{"compound": "trigonal Ag₂SnF₆", "space_group": "No. 162", "method": "r²SCAN", "ΔHf [eV/atom]": -2.07}
{"compound": "CdSiAsP", "space_group": "I212121", "method": "r²SCAN", "ΔHf [eV/atom]": -0.24}
{"compound": "orthorhombic AlSeBr", "space_group": "No. 29", "method": "HSE06+D3", "ΔHf [eV/atom]": -1.08}
{"compound": "rhombohedral FeVF₆", "space_group": "No. 148", "method": "r2SCAN+U", "ΔHf [eV/atom]": -2.91}
{"compound": "monoclinic HgAuSI", "space_group": "No. 11", "method": "r2SCAN+D4", "ΔHf [eV/atom]": -0.21}
{"compound": "rhombohedral YInTe₂", "space_group": "No. 166", "method": "r2SCAN+rVV10", "ΔHf [eV/atom]": -1.14}
{"compound": "hexagonal CsZr₂AsTe₂", "space_group": "No. 194", "system": "spin-unpolarized", "method": "r²SCAN", "ΔHf [eV/atom]": -1.24}
{"compound": "monoclinic YNBr", "space_group": "No. 12", "method": "r2SCAN+rVV10", "ΔHf [eV/atom]": -1.78}
{"compound": "rhombohedral La₂Au₇Sb₃", "space_group": "No. 155", "method": "GGA-PBE", "ΔHf [eV/atom]": -0.51}
{"compound": "tetragonal RbLiO", "space_group": "No. 129", "method": "r²SCAN", "ΔHf [eV/atom]": -1.50}
{"compound": "triclinic Ag₆Al₂Ge₂O₉", "space_group": "No. 1", "method": "r²SCAN", "ΔHf [eV/atom]": -1.45}
{"compound": "trigonal BiFeIrO₆", "space_group": "No. 149", "method": "r2SCAN+U", "ΔHf [eV/atom]": -1.21}